r²SCAN run on K₂CdSnS₄ (100) in I4̄, 7.2 Å thin film finished: E_vac − E_CBM = 3.68 eV
PBEsol+DMFT run on quaternary Heusler MnRhCoSn (110), 8.6 Å thin film finished: maximum dynamically screened moment of a d shell in the paramagnetic state = 3.918 Bohr magnetons, largest equal-time local magnetic moment of any d shell = 4.013 Bohr magnetons